When rhombohedral Mg₁₃RuRh₆Cu₂₁In (space group R3, No. 146) is calculated with r2SCAN meta-GGA, the bulk modulus K is 121 GPa.
We ran r2SCAN meta-GGA on the monoclinic Zr₂TaC₂(101̄) surface (space group C2/c, No. 15) and found that its WF is 3.51 eV.
We ran r2SCAN meta-GGA on monoclinic GdPaZr₄O₁₂ (space group C2/m, No. 12) (remark: the magnetic order is undecided) and found that its magnetic moment per atom is 0.39 μ_B/atom.
We ran r2SCAN meta-GGA on ScTiN (space group R-3m) and found that its ΔE_f is -1.36 eV/atom.